ruthenium monoboride (RuB) (P-6m2), (11-21) surface plane | learned potential, on a structure that it relaxed and DFT didn't | adsorption energy of atomic nitrogen with the structure optimized and evaluated by a machine-learning potential: -0.43 eV | adsorption energy of atomic oxygen with the structure optimized and evaluated by a machine-learning potential: -0.54 eV | MLIP adsorption energy difference (N minus O) at MLIP-optimized geometries: 0.11 eV
strained W (glide −1%, normal +1%) | PBE in a virtual crystal (remark: counted from the easy core) | screw dislocation hard-core energy: 136 meV per b
Ni2Sb (Pnma), compare: mixture | GGA-PBEsol | V_PBEsol: 13.68 Å³/atom | PBEsol formation enthalpy ΔHf at 0 K: -0.107 eV/atom
oxygen-bridged dimer F-Si(O)-O-Si-CH3 strained by +1% | VASP (PBE, initial state) | O 1s core-level shift: -0.32 eV | Si(2p) core-electron binding energy shift at the left atom: 1.06 eV | Si 2p core-level shift of the right atom: 0.35 eV